- α-cristobalite SiO2(101) with a single-silanol density of 4.9 nm⁻², band of the O-H stretch of hydrogen-bonded OH bonded to Si (one mode per cell) at the reacting site after the step O-Ru(C5H5)* + HCOOH → O-Ru(O2CH)* + CpH (earlier: RuCp2 binds at O-H and loses Cp as CpH), 1.6 nm² supercell: rev-vdW-DF2 (remark: not checked against measurements; the product may have lower forms) infrared intensity (per cell, field normal to the surface) 190 km/mol